Formula  Space group  experimental value  Functional  Density [g/cm³]  Energy above competing phases [meV/atom]  Cohesive energy [eV/atom]  States at Fermi level [per eV per atom]
PdHg  P63/mmc  PdHg (potarite, P4/mmm): density 15.09 g/cm³ (calculated from cell, X-ray)  r²SCAN  12.38  172  2.33  0.31